Computed values

HCOOH on Cl-precovered Mo(110) (8.9 Cl/nm²), 1.12 nm² surface supercell by rev-vdW-DF2 → largest O-C bond length inside the adsorbate 1.35 Å, r(C–H) within the adsorbate 1.11 Å, r(O–H) within the adsorbate 0.99 Å